DFT results

compound & space group & case & method & remark & result \\
\hline
ZnCoRhV & I-4m2 & at 20 GPa & r2SCAN & - & softest optical mode frequency at q = 0 (negative if unstable) 198.1 cm-1 \\
GaInZr4 & I422 & - & r2SCAN & - & cell volume per atom 21.7 A^3/atom \\
Nb4AsP3 & Pmm2 & - & HSE06 & without LO-TO splitting & highest phonon wavenumber at q = 0 (without LO–TO splitting) 394 cm-1 \\
CdPb4STe4 & R-3m & +0.8% biaxial strain in the (0001) plane & HSE06 & - & theoretical minimum direct band gap 1.064 eV; E(ε) − E(0) 0.863 meV per atom; ⟨σ∥⟩ (tension positive) 0.544 GPa \\